- Sn1 V5 (1 0 0) (Cmmm), 6.5 Å thick layer: DFT-HSE06 calculated bandgap energy 0.00 eV
- Au4 In1 Si3 Sr2 (P-4m2), neutral Vac<sub>Au</sub> center (site 1 of 3), 30-site supercell: DFT (LDA) electronic DOS in a window of about ±0.4 eV centered on the Fermi energy 0.412 states/eV per atom
- Fe1 Mo1 V2 (P4/mmm), Ni<sub>Fe</sub> center, site fraction 1/8: r²SCAN+rVV10 (remark: doubtful: the cells may be in different spin or electronic states, so their differences needn't come from the stated change) energy of substitution -1.81 eV
- TiPdAl (P63/mmc), neutral Al vacancy, 36-atom cell, from the pure elements: DFT-PBEsol E<sub>f</sub> 2.21 eV
- Cd2 Hg1 O3 (10-10) (R-3m), 4.9 Å thick layer: HLE17 (remark: doubtful: the run may have ended in a false, metastable or unconverged electronic or spin state) work function Φ 5.99 eV
- Heusler NbCo<sub>2</sub>Al, Sb<sub>Nb</sub> center, site fraction 1/8: DFT-r2SCAN unit-cell parameter a 5.938 Å, mean distance between the dopant and its 8 nearest neighbours 2.579 Å, relative variation of the volume per atom 0.419 %
- CoPtNi6 (P-6m2), neutral Co-on-Ni antisite (site 1 of 2), 24-atom cell, from the pure elements: DFT-HSE06 (remark: doubtful: it includes the strain energy of another functional's geometry) E<sub>f</sub> -0.59 eV
- Au2 Mg1 Y1 (P6<sub>3</sub>/mmc), Li<sub>Mg</sub> center, site fraction 1/8: HSEsol electronic DOS in a window of about ±0.4 eV centered on the Fermi energy 0.452 states/eV per atom
- Ni1 Sb1 Ti1 (1 1 0) (F-43m), 10.4 Å thick layer: vdW-DF-C09 calculated bandgap energy 0.00 eV
- Mg2 Si2 Y1 (P2/m), Sn<sub>Si</sub> center, site fraction 1/12: DFT-r2SCAN unit-cell parameter a 4.202 Å, unit-cell parameter b 4.188 Å, unit-cell edge length c 5.828 Å, mean separation between the doped site and its nearest neighbour (NN) 2.468 Å, relative variation of the volume per atom 2.113 %
- Au1 Bi2 Y1 (P4/mmm), neutral Vac<sub>Bi</sub> center, 32-atom cell, μ<sub>i</sub> = μ<sub>i</sub>(pure element): r²SCAN+rVV10 E<sub>f</sub> 0.13 eV
- Se10 Sn2 Ti1 Zr2 (P3m1), neutral Ti<sub>Zr</sub> center (site 2 of 2), 45-atom cell, μ<sub>i</sub> = μ<sub>i</sub>(pure element): DFT (LDA) (remark: doubtful: it includes the strain energy of another functional's geometry) E<sub>f</sub> 1.03 eV